First-principles data

* BaSrTiRuO₆ (P4/mmm, tetragonal), (2+2) SL: DFT (LDA) electron spin polarization in an energy window around E_F 0.37 %